Calculated properties

Within G0W0@r2SCAN, orthorhombic TiCaO<sub>3</sub> (space group Pnma) (gap: G0W0, wavelength: 589, thickness: 500) is found to have a calculated G0W0 band gap to which the spectrum is shifted of 4.24 eV. In the lab, it shows a band gap of 3.6 eV (orthorhombic). Within G0W0@r2SCAN, alacranite (As<sub>8</sub>S<sub>9</sub>) (gap: G0W0, wavelength: 589, thickness: 500) is found to have a calculated G0W0 band gap to which the spectrum is shifted of 2.84 eV.